First-principles data

formula & space group & case & functional & 3rd-order/2nd-order force ratio in percent for thermal displacements with classical statistics & 100 × τ_4ph⁻¹/τ_total⁻¹ for heat-carrying modes & tunnelling contribution as a percentage of thermal conductivity \\
\hline
SrZnAsF & P4/nmm & calculated at 300 K & r2SCAN meta-GGA & 22 & 7 & 4 \\